compound, functional, remark, hole barrier [eV]
Sc₃Bi deposited on a-Al₂O₃, r2SCAN with HSE06 band edges, a learned potential made the glass; doubtful, 5.09
a-Ga₀.₉Hf₀.₁O₁.₁₃N₀.₂₈ deposited on gallium nitride, r2SCAN with hybrid band edges, a learned potential made the glass, 0.418
a-Si₀.₈Zn₀.₂O₁.₈ deposited on gallium nitride, r2SCAN with hybrid band edges, a learned potential made the glass, 2.47
platinum ditelluride/1L-BiOCl junction, r2SCAN+rVV10 with HSE06 band edges, "this method failed a lab check: a barrier's change between two contacts, against spectra", 3.68
Nb₃Os deposited on a-ZrO₂, r2SCAN with HSE06 band edges, a learned potential made the glass; doubtful, 3.96
Ru₃Tc deposited on a-HfO₂, r2SCAN with HSE06 band edges, a learned potential made the glass; doubtful, 3.53
Ir3Co on amorphous Al2O3, r2SCAN with HSE06 band edges, a learned potential made the glass; doubtful, 3.35
gold(110) contact to bismuth selenide (0001), r2SCAN+rVV10 with HSE06 band edges, this method failed a lab check: a barrier's change between two metals on one substrate, 1.17
Ir₃Ni deposited on a-Al₂O₃, r2SCAN with HSE06 band edges, a learned potential made the glass; doubtful, 3.44
Ru₃Tl deposited on a-ZrO₂, r2SCAN with HSE06 band edges, a learned potential made the glass; doubtful, 3.64
Hf₃Ti deposited on a-ZrO₂, r2SCAN with HSE06 band edges, a learned potential made the glass; doubtful, 4.17
Rh₃Al deposited on a-ZrO₂, r2SCAN with HSE06 band edges, a learned potential made the glass; doubtful, 3.48
Ti₅Te₄(100) contact to lead telluride (110), r2SCAN+rVV10 with HSE06 band edges, this method failed a lab check: a barrier's change between two metals on one substrate, 0.510
silver(110)/1L-BiOCl junction, r2SCAN+rVV10 with HSE06 band edges, "this method failed a lab check: a barrier's change between two contacts, against spectra", 3.95
a-Hf₀.₈Ga₀.₂O₁.₉ deposited on gallium nitride, r2SCAN with hybrid band edges, a learned potential made the glass, 0.992
Ir₃Lu deposited on a-Al₂O₃, r2SCAN with HSE06 band edges, a learned potential made the glass; doubtful, 4.38
a-Ta₀.₆Zn₀.₄O₁.₉ deposited on gallium nitride, r2SCAN with hybrid band edges, a learned potential made the glass, 1.17
a-Sc₀.₈Sn₀.₂O₁.₆ deposited on 4H-SiC, r2SCAN with hybrid band edges, a learned potential made the glass, 1.49
Ba3Ni on amorphous Al2O3, r2SCAN with HSE06 band edges, a learned potential made the glass; doubtful, 5.10
a-Ca₀.₅Ta₀.₅O₁.₅N₀.₁₇ deposited on 4H-SiC, r2SCAN with hybrid band edges, a learned potential made the glass, 2.21
InNi deposited on a-ZrO₂, r2SCAN with HSE06 band edges, a learned potential made the glass; doubtful, 3.81
HfRh deposited on a-HfO₂, r2SCAN with HSE06 band edges, a learned potential made the glass; doubtful, 4.24
Y₃Pd deposited on a-Al₂O₃, r2SCAN with HSE06 band edges, a learned potential made the glass; doubtful, 4.92
Al₃Sb deposited on a-HfO₂, r2SCAN with HSE06 band edges, a learned potential made the glass; doubtful, 4.40